{"formula": "C12H10Cl3N2Sb", "sg": "P-1", "case": "(1-11) surface, ending in H (out of CH2) over HCl, H, H, half a plane of C4H2, C2Cl, CH (out of CH2) and C, from the bulk band edges", "xc": "r2SCAN+rVV10", "electron affinity [eV]": 3.62}
{"formula": "MgAlBO4", "sg": "Pnma", "case": "(100) surface, ending in Mg over 2 O, from the bulk band edges", "xc": "HSE06 hybrid DFT", "electron affinity [eV]": -1.80}
{"formula": "silver magnesium gallium selenide (AgMg2GaSe4)", "sg": "No. 121", "case": "(110) face, AgGaSe2-terminated, with Se beneath, from the bulk band edges", "xc": "HSE06 hybrid DFT", "electron affinity [eV]": 4.05}
{"formula": "Nb2RuPdSn2", "sg": "I-42d", "case": "(001) surface, ending in half a plane of RuPd over Nb2Sn2, from the bulk band edges", "xc": "r2SCAN meta-GGA", "electron affinity [eV]": 3.77}
{"formula": "barium pyrosulfate", "sg": "No. 2", "case": "(01-1) face, O-terminated, with S and 2 O beneath, from the bulk band edges", "xc": "r2SCAN meta-GGA", "electron affinity [eV]": 2.88}
{"formula": "lanthanum gallium oxide (La4Ga6O15)", "sg": "No. 46", "case": "(100) face, terminated by a half layer of O, with GaO2 beneath, from the bulk band edges", "xc": "HSE06 hybrid DFT", "electron affinity [eV]": 1.88}
{"formula": "cobalt tin telluride (Co2Sn3Te3)", "sg": "No. 148", "case": "(11-20) face, terminated by a half layer of Te, with Sn3Te2 beneath, from the bulk band edges", "xc": "r2SCAN meta-GGA", "electron affinity [eV]": 4.01}
{"formula": "tetragonal double perovskite CdO6Sr2W", "case": "(001) face, terminated by a half layer of Sr, with O beneath, from the bulk band edges", "xc": "HSE06 hybrid DFT", "electron affinity [eV]": 0.57}
{"formula": "dysprosium phosphide (DyP5)", "sg": "No. 11", "case": "(010) face, P-terminated, with P and P beneath, from the bulk band edges", "xc": "r2SCAN meta-GGA", "remark": "4f levels left out", "electron affinity [eV]": 5.07}
{"formula": "YAB (YAB)", "case": "(10-11) face, O-terminated, with O and B beneath, from the bulk band edges", "xc": "r2SCAN meta-GGA", "electron affinity [eV]": 1.61}
{"formula": "α-niobium dioxide", "case": "(110) face, O-terminated, with O and Nb beneath, from the bulk band edges", "xc": "r2SCAN meta-GGA", "electron affinity [eV]": 4.46}
{"formula": "MgHgZn2Se4", "sg": "I-42m", "case": "(001) surface, ending in half a plane of Zn over 2 Se, from the bulk band edges", "xc": "r2SCAN+rVV10", "electron affinity [eV]": 4.35}
{"formula": "4H-tin disulfide", "sg": "No. 186", "case": "(0001) face, S-terminated, with Sn beneath, from the bulk band edges", "xc": "HSE06 hybrid DFT", "electron affinity [eV]": 5.15, "experiment": "SnS2 (P-3m1): electron affinity 4.16 eV (single crystal, 300 K, slight surface contamination, possible band bending, XPS and IPES)"}
{"formula": "magnesium indium selenide (Mg3In2Se6)", "sg": "No. 146", "case": "(11-20) face, terminated by Se (out of MgSe), with Mg2Se (out of Mg2Se2) and In2Se3 beneath, from the bulk band edges", "xc": "HSE06 hybrid DFT", "electron affinity [eV]": 4.31}
{"formula": "monoclinic lanthanum scandium borate", "sg": "No. 15", "case": "(001) face, terminated by 2 O, with Sc beneath, from the bulk band edges", "xc": "r2SCAN meta-GGA", "electron affinity [eV]": 2.12}
{"formula": "CuTaO3", "sg": "C2/m", "case": "(11-1) surface, ending in Cu over O, from the bulk band edges", "xc": "HSE06 hybrid DFT", "electron affinity [eV]": 3.69}
{"formula": "CdCu2GeSe3Te", "sg": "No. 8", "case": "(110) face, terminated by a half layer of Cd, with Se beneath, from the bulk band edges", "xc": "HSE06 hybrid DFT", "electron affinity [eV]": 4.69}
{"formula": "KP3Si2", "sg": "No. 15", "case": "(11-1) face, terminated by 2 P, with Si and 2 P beneath, from the bulk band edges", "xc": "HSE06 hybrid DFT", "electron affinity [eV]": 3.27}
{"formula": "CuGd2O14S2Te2", "sg": "No. 2", "case": "(010) face, O-terminated, with O and GdSO2Te beneath, from the bulk band edges", "xc": "HSE06 hybrid DFT", "electron affinity [eV]": 3.94}
{"formula": "nickel vanadium sulfide (NiV4S8)", "sg": "No. 12", "case": "(001) face, S-terminated, with S and 2 V beneath, from the bulk band edges", "xc": "r2SCAN meta-GGA", "electron affinity [eV]": 5.84}
{"formula": "alpha-TeO2", "sg": "P41212", "case": "(101) surface, ending in Te over O, from the bulk band edges", "xc": "HSE06 hybrid DFT", "electron affinity [eV]": 2.83}
{"formula": "NiO10Te2V2", "sg": "No. 2", "case": "(010) face, Te-terminated, with O beneath, from the bulk band edges", "xc": "r2SCAN+U", "electron affinity [eV]": 4.97}
{"formula": "silver copper aluminum sulfide (AgCuAl2S4)", "sg": "No. 121", "case": "(103) face, terminated by a half layer of Ag, with S beneath, from the bulk band edges", "xc": "HSE06 hybrid DFT", "electron affinity [eV]": 3.45}
{"formula": "CdI2-type titanium dichloride", "case": "(11-21) face, terminated by a half layer of Cl, with a half layer of Ti, a half layer of Cl and Cl beneath, from the bulk band edges", "xc": "r2SCAN+U+rVV10", "electron affinity [eV]": 2.87}
{"formula": "ordered ZnSn0.5Ge0.5P2", "sg": "No. 82", "case": "(001) face, terminated by a half layer of P, with ZnGe beneath, from the bulk band edges", "xc": "HSE06 hybrid DFT", "electron affinity [eV]": 3.96}
{"formula": "indium β-alumina (Al11InO17)", "case": "(10-10) face, terminated by In (out of InAl6O3), with a half layer of O, Al6O3 (out of InAl6O3) and 2 O beneath, from the bulk band edges", "xc": "r2SCAN meta-GGA", "electron affinity [eV]": 1.54}
{"formula": "Ba2O17P6", "sg": "No. 4", "case": "(10-1) face, terminated by O (out of BaO), with a half layer of O, a half layer of O, P, O, Ba (out of BaO) and O beneath, from the bulk band edges", "xc": "HSE06 hybrid DFT", "electron affinity [eV]": 2.60}
{"formula": "Ge5Te4Se", "sg": "C2/m", "case": "(11-1) surface, ending in half a plane of Ge over Te, Ge and Se, from the bulk band edges", "xc": "r2SCAN+rVV10", "electron affinity [eV]": 4.17}
{"formula": "ordered GaSb0.75As0.25", "sg": "No. 215", "case": "(110) face, Ga2SbAs-terminated, with Ga2Sb2 beneath, from the bulk band edges", "xc": "HSE06 hybrid DFT", "electron affinity [eV]": 4.34}
{"formula": "AgLa2OP2", "sg": "No. 12", "case": "(40-3) face, P-terminated, with O beneath, from the bulk band edges", "xc": "HSE06 hybrid DFT", "electron affinity [eV]": 3.31}
{"formula": "GaLa3OS5", "sg": "No. 62", "case": "(001) face, GaS-terminated, with S and La beneath, from the bulk band edges", "xc": "r2SCAN meta-GGA", "electron affinity [eV]": 5.17}
{"formula": "zinc-blende magnesium telluride", "case": "(100) face, terminated by a half layer of Mg, with Te beneath, from the bulk band edges", "xc": "r2SCAN+rVV10", "electron affinity [eV]": 4.13}